MVS run on Hg3ZnS4 (P-43m, cubic), neutral S_i center, 32-atom simulation cell finished: computed largest eigenvalue gap in the neighborhood of the Fermi level = 0.952 eV, computed ε(lowest unoccupied) − ε(highest occupied) = 0.952 eV
HSE06 run on Mg2CdZnSe4 (P3m1, trigonal), neutral O_i center, 32-atom simulation cell finished: computed largest eigenvalue gap in the neighborhood of the Fermi level = 2.373 eV, computed ε(lowest unoccupied) − ε(highest occupied) = 2.373 eV
r²SCAN run on Cs4KLiFe2F12 (R-3m, rhombohedral), Ti_Fe center, on 1 of 4 sublattice sites (remark: doubtful: the moment doesn't fit the electron count, so bands are partly filled on this k-mesh) finished: computed largest eigenvalue gap in the neighborhood of the Fermi level = 2.696 eV, computed ε(lowest unoccupied) − ε(highest occupied) = 0.000 eV
LC-ωPBE run on Y2HfO5 (C2/c, monoclinic), neutral V_Y center, 32-atom simulation cell (remark: doubtful) finished: computed largest eigenvalue gap in the neighborhood of the Fermi level = 7.486 eV
evGW@r2SCAN run on SrO2 (Cmcm, orthorhombic), Ba_Sr center, doped with 12.5% barium finished: computed largest eigenvalue gap in the neighborhood of the Fermi level = 5.982 eV, computed ε(lowest unoccupied) − ε(highest occupied) = 5.982 eV
PBEsol run on GdCuO2 (P63/mmc), Zr substituting for Gd, 1 in 8 finished: computed largest eigenvalue gap in the neighborhood of the Fermi level = 2.060 eV, computed ε(lowest unoccupied) − ε(highest occupied) = 0.000 eV
LDA+U run on Al2O3 (Pbcn, orthorhombic), Co_Al center, on 1 of 16 sublattice sites finished: computed largest eigenvalue gap in the neighborhood of the Fermi level = 2.883 eV, computed ε(lowest unoccupied) − ε(highest occupied) = 2.883 eV; vs measured: undoped Al2O3 (phase not stated): band gap = 8.8 eV (direct)
HSE06+D3(BJ) run on Sb2AsS2 (C2/m, monoclinic), Rh_Sb center (3-fold site), on 1 of 12 sublattice sites finished: computed largest eigenvalue gap in the neighborhood of the Fermi level = 0.845 eV, computed ε(lowest unoccupied) − ε(highest occupied) = 0.845 eV